First-principles data

r²SCAN+rVV10 run on initially bare In₂O₃(111) slab in the bixbyite structure with 0.6 O/nm² removed and 2 Br added in place of each, cell area 1.78 nm² (remark: from a provisional projection) finished: mean Br-In ICOHP for added Br bonded to 3 In = -2.47 eV, ICOBI-derived mean bond order of Br–In bonds formed by added Br having 3 In in the first coordination shell = 0.37
r²SCAN+rVV10 run on pristine InP(110) after adsorption of 2.0 HBr/nm², cell area 1.47 nm² (remark: from a provisional projection) finished: mean Br-In ICOHP for added Br bonded to 1 In = -5.11 eV, ICOBI-derived mean bond order of Br–In bonds formed by added Br having 1 In in the first coordination shell = 0.84